We ran PBEsol on CrTiCN in Cm and found that its min. Cr–1NN distance is 2.022 Å and its largest Cr–ligand distance in the first coordination shell is 2.102 Å. When CrI2 in P21 is calculated with PBE+D3(BJ), the min. Cr–1NN distance is 2.726 Å and the largest Cr–ligand distance in the first coordination shell is 2.741 Å. When CsCrP2Te7 in C2 is calculated with PBE, the min. Cr–1NN distance is 2.673 Å and the largest Cr–ligand distance in the first coordination shell is 2.755 Å.